At the SevenNet-l3i5 (machine-learned potential) level, Si<sub>3</sub>Ge<sub>9</sub>N<sub>16</sub> [P1] shows a bulk elastic modulus of 171 GPa.
According to SevenNet-0+D3(BJ) (machine-learned potential), SnZnSe<sub>2</sub> [R3m] (remark: without LO-TO splitting) has a top zone-centre optical mode of 233 cm⁻¹.
According to GGA-PBE, Mg2Cd3O5 [C2/m] has a lattice parameter a of 10.73 Å, a lattice parameter b of 3.231 Å and a unit-cell parameter c of 8.044 Å.
According to HSE06@PBE, an atomically thin sheet of WMoO<sub>6</sub> [Pmn2<sub>1</sub>] (2 ML) has a computed energy gap of 2.81 eV.
At the r²SCAN level, Cd<sub>Au</sub> (next to 5 In and 3 Sn) in Au<sub>2</sub>In<sub>3</sub>Sn [R-3m] (25% Cd-doped) shows a lattice parameter a of 4.698 Å, a unit-cell parameter c of 46.76 Å, an average distance from the impurity site to the 8 nearest atoms of 2.978 Å and a relative change in volume per atom of 3.320 %.
According to vdW-DF-cx, As<sub>S</sub> (site 1 of 4) in NbMoS<sub>4</sub> [Cm] (1 in every 24 substituted) has a density of states within about 0.4 eV of the Fermi energy of 0.482 states/eV per atom.
According to GGA-PBEsol, the (010) surface of BiSbSe3 [Cc] (14.9 Å film) has a valence band maximum below the vacuum level of 4.84 eV.
According to LDA, Sc<sub>3</sub>CoC<sub>4</sub> (100) [Immm] (6.8 Å thick layer) (remark: doubtful: it includes the strain energy of another functional's geometry) has a surface formation energy of 2.50 J m-2.
At the PET-OMat-S (machine-learned potential) level, LiCu<sub>2</sub>F<sub>5</sub> (001) [Cmcm] (14.6 Å thick layer) shows a surface formation energy of 0.29 J m-2.
At the LDA level, Al<sub>2</sub>B<sub>3</sub>P<sub>5</sub> (010) [Cm] (5.1 Å thick layer) shows a valence band maximum below the vacuum level of 5.21 eV.
At the PBEsol+D3 level, Al<sub>2</sub>In<sub>4</sub>P<sub>2</sub>As<sub>3</sub>Sb [P1] shows an atomic volume of 26.2 Å³ per atom.
At the rev-vdW-DF2 level, Cu<sub>2</sub>GaAl<sub>2</sub> (11-20) [P3m1] (4.1 Å thick layer) (remark: doubtful) shows a density of states within about 0.2 eV of the Fermi energy of 0.330 states/eV per atom.